Calculated properties

| crystal | case | method | remark | result |
|---|---|---|---|---|
| the gas-phase reaction SnCl3(OEt) → SnCl3 + OEt | - | a collision-limit estimate on ωB97M(2)//PBE0-D3(BJ) | not checked against measurements | log10 of an upper bound on the high-pressure rate constant in s⁻¹ (200 °C) -14.9; log10 of an upper bound on the high-pressure rate constant in s⁻¹ (300 °C) -8.8; log10 of an upper bound on the high-pressure rate constant in s⁻¹ (400 °C) -4.6 |
| wurtzite ZnO with Li on 8.33% of the cation sites and Sc on 8.33% of the cation sites | stress-free, one quasi-random Zn40Li4Sc4O48 cell | r2SCAN+rVV10 | - | effective coordination number of Zn 3.9; mean bond length of Zn 1.965 Å; effective coordination number of Li 3.7; mean bond length of Li 1.960 Å; effective coordination number of Sc 4.1; mean bond length of Sc 1.999 Å |
| wurtzite ZnO alloyed with Mg at 25% of the cation sites | stress-free, one quasi-random Zn36Mg12O48 cell | r2SCAN+rVV10 | not checked against measurements | static permittivity perpendicular to c (at fixed strain) 7.57; static permittivity along c (at fixed strain) 8.50 |
| B–Cu pair (neutral atoms, isolated) | lowest electronic state found, classical scattering by the repulsive part of the potential, by centre-of-mass energy | scalar-relativistic PBE0 | not checked against measurements | momentum-transfer cross section (at 100 eV) 1.79 Å²; momentum-transfer cross section (at 300 eV) 1.01 Å²; momentum-transfer cross section (at 1000 eV) 0.456 Å²; momentum-transfer cross section (at 3000 eV) 0.184 Å² |
| SiH3(NMe2) adsorbed on 4H-SiC(0001), with one OH on each top Si atom | coverage 1.02 per nm², intact | r2SCAN+rVV10 | an idealized termination | shortest hydrogen bond (O-H···N, from the surface's H to the acceptor) 1.90 Å; largest change in Si-N bond length on adsorption 0.024 Å; largest change in Si-H bond length on adsorption -0.016 Å; largest change in C-N bond length on adsorption 0.013 Å |
| gaseous AcOtBu⁻ | doublet, in loosely held pieces, anion of: tert-butyl acetate | ωB97X-D3(BJ) | the ion is at best metastable | least positive Hirshfeld charge on one O atom -0.42 e; most positive Hirshfeld charge on one O atom -0.40 e; Hirshfeld spin population on each O atom 0.00 |
| wurtzite AlN alloyed with B at 2.08% of the cation sites | stress-free, one quasi-random Al47BN48 cell, single domain | DFT-r2SCAN | not checked against measurements | piezoelectric constant e33 1.44 C/m²; piezoelectric constant e31 -0.56 C/m²; piezoelectric constant e15 -0.28 C/m²; piezoelectric constant e31,f of a clamped film -0.96 C/m² |
| dissociation of adsorbed CH3CCH into adsorbed CH3C and CH on the Si-terminated Mo3Si(110) surface | - | r2SCAN+rVV10//rev-vdW-DF2 | the same calculation in rev-vdW-DF2 missed its lab check | activation barrier from the adsorbed reactant 1.15 eV; energy of the transition state relative to the gas-phase reactant -1.15 eV |
| aqueous [SeO3(OH)]⁻ | tetrahedral, singlet | B3LYP-D4/C-PCM with no outer waters | - | highest harmonic wavenumber 3704 cm-1 |
| the gas-phase dissociation AuI2⁻ → AuI + I⁻ | - | ωB97M-V//ωB97X-D3(BJ) | not checked against measurements; includes a large, rough spin-orbit shift | dissociation energy at 0 K 2.94 eV |
| α-cristobalite SiO2(101) with 4.9 single silanols per nm² | band of the umbrella of CH3 bonded to In (2 modes per cell) at the reacting site after the step O-H* + InMe3 → O-InMe2* + CH4, 1.6 nm² cell | DFT-PBEsol | not checked against measurements; the product may have lower forms; rough, from few k-points | infrared intensity (per cell, summed over both in-plane directions) 0.8 km/mol |
| clean c-TaN(100) with a distorted structure | surface Ta atom (bonded to 5 N, and to I of the adsorbate; 0.6 Å below the adsorbate-free surface's top heavy atom; one of 2 alike) beside reacted SiH2I2 (split into H2ISi (on Ta) and I (on Ta)), coverage 0.65 per nm² | PBEsol ΔSCF on r2SCAN+rVV10 geometries | its lab check passed, but had no case like this; the thin slab distorts; the surface is metastable, as it has a lower form; the slab is probably too thin, so it may be 0.4 eV off; other products may be lower | core-level Ta 4f7/2 binding-energy shift (relative to the substrate's own line) -0.18 eV |
| pristine Ir(111) | O atom (in O3Ru; bonded to Ru, and to Ir of the surface; one of 2 alike) of reacted RuO4 (split into O3Ru (on Ir) and O (on Ir)), coverage 0.98 per nm² | RPBE ΔSCF on r2SCAN+rVV10 geometries | not checked against measurements; other products may be lower | core-level O 1s binding-energy shift (relative to O bonded to Ru in gaseous RuO4, after adding the adsorbate-free surface's work function) -4.01 eV |
| oxygen vacancy near the a-ZrO2/a-Al2O3 interface | 0.1 Å into the amorphous Al2O3 from interface 1, total charge 0, reaction: the O vacancy + H2 → 2 H on its cations | r2SCAN+rVV10 | one path at one site in one model; the start was held apart, and is no minimum; the H2 is bound to the site; not checked against measurements | energy of the initial state relative to the neutral site alone and H2 in the gas 0.60 eV |
| fluorite CaF2 | interstitial ruthenium atom, with the pure elements as reservoirs | DFT-HSE06 | a lower state may be missing; a hybrid suits this metal reservoir poorly; not checked against measurements | formation energy with Fermi level at valence band top (charge 0) 7.62 eV; formation energy with Fermi level at valence band top (charge -1) 15.86 eV; formation energy with Fermi level at valence band top (charge -2) 24.09 eV; formation energy with Fermi level at valence band top (charge -3) 33.30 eV |
| single O2 molecule in an interstitial position in amorphous InGaZnO4 cooled from the melt at 270 K/ps | at a site beside a void where it rests at charge 0 as a triplet O2 molecule, with O bonded to no metal, and O bonded to no metal | DD-PBE0 | a learned potential made the glass; not checked against measurements, and a related check on crystals missed; one site in one model | effective correlation energy U 0.75 eV |